Calculated properties

Co$_{2}$MoNb$_{3}$ [Fmm2, orthorhombic], (110) surface plane, 4.2 Å film
functional: PBEsol
mean distance to the nearest neighbour: 2.456 Å
distance between the film's outermost nuclei: 2.918 Å
shortest distance between two atoms: 2.411 Å

B20-type RhGe, (001) surface plane, 7.3 Å film
functional: PBEsol
mean distance to the nearest neighbour: 2.478 Å
distance between the film's outermost nuclei: 5.520 Å
shortest distance between two atoms: 2.450 Å

ordered HfS$_{0.5}$Se$_{0.5}$Te [Pm], 2D slab, 1-layer
functional: PBE+D3(BJ)
mean distance to the nearest neighbour: 2.670 Å
height between the outermost atoms: 3.406 Å
lattice constant a: 3.786 Å
lattice constant b: 6.545 Å

HgCdS$_{2}$ [R3m, rhombohedral], (11-20) surface plane, 4.1 Å film
functional: PBEsol
mean distance to the nearest neighbour: 2.450 Å
distance between the film's outermost nuclei: 2.495 Å
shortest distance between two atoms: 2.445 Å